Calculated properties

## the reaction H2O* + O* → 2 OH* on Ru(10-11)
rev-vdW-DF2 results
remark: not checked against measurements
reaction energy (each species adsorbed separately): -0.23 eV

## CH3CH(CH3)NC(CH3)N* dissociation to CH3CH(CH2)NC(CH3)N* + H* on the CoAl(110) surface exposing both Al and Co
RPBE//rev-vdW-DF2 results
remark: not checked against measurements
reaction energy (each species adsorbed separately): 0.13 eV

## vitreous ZrO2, reaction Zr-O + H2 → Zr-H + H-O of one molecule with one Zr-O bond, mean over 3 typical bonds
r2SCAN+rVV10 results
remark: this method missed its lab check on reaction energies; a learned potential made the glass; the search is unsure in glasses with a metal; at some sites the attacked bond doesn't fully break
reaction energy (from the free gas and the empty glass, negative if favourable): 1.45 eV

## amorphous HfO2 with 6.7 OH per nm², reaction [C2H3O2]* + HfCp2Me2 → Me* + [C2H3O2]Hf(C5H5)2Me* (HfCp2Me2 = bis(cyclopentadienyl)dimethylhafnium) at a full inhibitor layer of acetic acid (bound by AcOH + OH* → C2H3O2* + H2O; 6.7 per nm²), less one molecule per cell,, 1.19 nm² cell
rev-vdW-DF2//r2SCAN+rVV10 results
remark: not checked against measurements; one patch of a glass that a learned potential made
reaction energy (from the separated reactants to the adsorbed products): 0.71 eV

## the reaction Cu(P(CH3)3)(acac)* + O* → Cu(CH3C(O)CHC(CH2)O)(P(CH3)3)* + OH* on Cu(111), acac: acetylacetonate
rev-vdW-DF2 results
remark: this method puts whole depositions too far uphill
reaction energy (each species adsorbed separately): -0.23 eV

## amorphous SiO2 with 4.1 OH per nm², reaction O-[C3H9Si]* + HfCp2Cl2 → O-Hf(C5H5)2Cl* + [C3H9Si]Cl (HfCp2Cl2 = dichlorobis(cyclopentadienyl)hafnium) at a full inhibitor layer of (dimethylamino)trimethylsilane (bound by SiMe3(NMe2) + H* → SiC3H9* + C2H7N; 2.8 per nm²), less one molecule per cell,, 1.45 nm² cell
ωB97M-V//r2SCAN+rVV10 results
remark: not checked against measurements; one patch of a glass that a learned potential made; the slab has a lower form
reaction energy (from the separated reactants to the adsorbed products): 0.67 eV
reaction energy (from the separated reactants to the separated products): -0.27 eV

## reaction Si2H6* → 2 SiH3* on Si-terminated NiSi2(111) precovered with 3.3 acac per nm², 1.54 nm² cell, acac: acetylacetonate
RPBE//rev-vdW-DF2 results
remark: not checked against measurements
reaction energy (each species adsorbed separately): 0.25 eV

## amorphous Ta2O5 with 4.7 OH/nm², reaction [C5H13O2Si]* + Ru(tmm)(CO)3 → [C5H13O2Si]Ru(tmm)(CO)2* + CO (Ru(tmm)(CO)3 = tricarbonyl(trimethylenemethane)ruthenium) at a full inhibitor layer of trimethoxy(propyl)silane (bound by Si(nPr)(OMe)3 + H* → SiC5H13O2* + CH4O; 1.6 per nm²), less one molecule per cell,, 1.27 nm² cell
rev-vdW-DF2//r2SCAN+rVV10 results
remark: not checked against measurements; one patch of a glass that a learned potential made; the slab has a lower form
reaction energy (from the separated reactants to the adsorbed products): 0.82 eV
reaction energy (from the separated reactants to the separated products): 1.12 eV

## CHC(C)O* → CCO* + CH* on Rh(211) precovered with 16.9 O atoms/nm², 1.07 nm² cell
rev-vdW-DF2 results
remark: not checked against measurements; the surface itself rearranges; the layer rearranges into a higher form than its reference, and a lower one may exist; an adsorbed state may be short-lived; the layer rearranges into a lower form than its reference; the layer has a lower arrangement that the search missed; may include a further rebuilding of the surface; the layer is metastable
reaction energy (each species adsorbed separately): -0.59 eV

## otherwise H-covered Si0.5Ge0.5(001)-2×1, strained to the lattice of Si (−2.0%), reaction Cl* + H* → HCl(g) (recombinative desorption) at neighbouring atoms of two dimers in one row (Ge-Cl and Ge-H), 2.36 nm² cell
RPBE//r2SCAN+rVV10 results
remark: not checked against measurements; a state with two lone dangling bonds may have a lower, spin-polarized form; one random arrangement of the alloy
reaction energy (to the separated products): 1.96 eV
reaction energy (to the adsorbed products, before desorption): 2.00 eV
desorption energy of the gaseous product: -0.04 eV

## the reaction MoO(NH)Cl3* + H* → MoO(NH)Cl2* + HCl* on Mo/N-terminated β-Mo2N(001)
rev-vdW-DF2 results
remark: this method puts whole depositions too far uphill
reaction energy (each species adsorbed separately): 1.06 eV

## hydrogenated amorphous silicon carbide (a-SiC:H, 42 at.% H, Si40C44H60 cell), reaction Si-Si + HF → Si-F + H-Si of one molecule with one Si-Si bond, mean over 3 typical bonds
r2SCAN on r2SCAN+rVV10 geometries results
remark: the same calculation in r2SCAN+rVV10 missed its lab check on reaction energies; the glass is a bond-switching model; many such bonds gave no path; at some sites the attacked bond doesn't fully break
reaction energy (from the free gas and the empty glass, negative if favourable): -0.02 eV

## amorphous Al2O3 with 7.2 OH/nm², reaction O-H* + Hf(NMe2)4 → O-Hf(NMe2)3* + HNMe2 (Hf(NMe2)4 = tetrakis(dimethylamido)hafnium) at a full inhibitor layer of bis(dimethylamino)dimethylsilane (bound by SiMe2(NMe2)2 + H* → SiC4H12N* + C2H7N; 1.8 per nm²), 1.11 nm² cell
rev-vdW-DF2//r2SCAN+rVV10 results
remark: not checked against measurements; one patch of a glass that a learned potential made; the slab has a lower form
reaction energy (from the separated reactants to the adsorbed products): -0.76 eV
reaction energy (from the separated reactants to the separated products): -0.55 eV

## surface reaction SiH2Cl2* → SiH2Cl* + Cl* on the Si-terminated PtSi(011) surface (axes b < a < c)
RPBE//rev-vdW-DF2 results
remark: not checked against measurements
reaction energy (each species adsorbed separately): -1.34 eV

## vitreous SnO2, reaction Sn-O + HF → Sn-F + H-O of one molecule with one Sn-O bond, at one 2.05 Å bond picked as typical, with the attacked Sn bonded to 6 O, and the leaving O to 3 Sn at angles of 102° and 130° to the bond
r2SCAN+rVV10 results
remark: this method missed its lab check on reaction energies; a learned potential made the glass; other bonds change too; the search is unsure in glasses with a metal; the molecule falls apart with no barrier; the attacked bond doesn't fully break
reaction energy (from the free gas and the empty glass, negative if favourable): 0.28 eV

## TiH(NH2)F* dissociation to Ti(NH2)F* + H* on the TiN(100) surface exposing both N and Ti
rev-vdW-DF2 results
remark: this method puts whole depositions too far uphill
reaction energy (each species adsorbed separately): 0.82 eV